compound & space group & case & theory & volume [Å³/atom] \\
\hline
cubic MgO$_{2}$ & - & -0.5% isotropic strain within the (001) plane & PBEsol+D3(BJ) & 9 \\
Sr2Ir2AlSi & P4mm & -3% biaxial strain in the (001) plane & r²SCAN & 24 \\